As for Si in plane 3 (site 4, with 4 Si as neighbours) at a contact of amorphous Ti0.50Si0.50 on Si, sample 14
functional: r2SCAN (VASP, unrelaxed, k points: 4)
segregation energy relative to the bulk: -0.65 eV
change in electron Schottky barrier height: -0.247 eV

B-on-Si defect in atomic layer 5 (site 2, next to 4 Si atoms) of the Si/amorphous Ti0.50Si0.50 junction, sample 10
functional: r2SCAN (VASP, unrelaxed, k points: 2)
segregation energy relative to the bulk: -0.33 eV
change in electron Schottky barrier height: 1.142 eV

Si0.5Ge0.5 contacted by an amorphous Ti0.50(Si,Ge)0.50 film containing arsenic on germanium site 6 (adjacent to 7 Ti, 1 Ge and 1 Si, sample 4)
functional: HSE06 (VASP, unrelaxed, k points: 2)
segregation energy relative to the bulk: -1.25 eV
change in electron Schottky barrier height: 0.02 eV

Ga for Si in plane 2 (site 2, with 1 Ti and 4 Si as neighbours) at a contact of amorphous Ti0.50Si0.50 on Si, sample 7
functional: r2SCAN (VASP, relaxed, k points: 4)
segregation energy relative to the bulk: -0.76 eV
change in electron Schottky barrier height: 0.113 eV
volume increase due to the dopant: -0.745 Å3

Sb dopant occupying void site 1, surrounded by 1 Ti and 8 Si atoms, in the film of amorphous-Ti0.50Si0.50-on-Si contact sample 1
functional: HSE06 with spin–orbit coupling
segregation energy relative to the bulk: -0.51 eV
change in electron Schottky barrier height: 0.008 eV

P_Si at the a-Ti0.50Si0.50/Si contact (sample 26, plane 2, site 2, neighbours: 1 Ti, 4 Si)
functional: r2SCAN (VASP, unrelaxed, k points: 4)
segregation energy relative to the bulk: -0.32 eV
change in electron Schottky barrier height: -0.140 eV

P replacing Si in atomic layer 3 of the interface between amorphous Ti0.50(Si,Ge)0.50 and Si0.5Ge0.5 (site 1, coordinated to 1 Ge and 3 Si, wide sample 10)
functional: r2SCAN (our DFT code, on VASP's structure)
segregation energy relative to the bulk: -0.73 eV
change in electron Schottky barrier height: -0.306 eV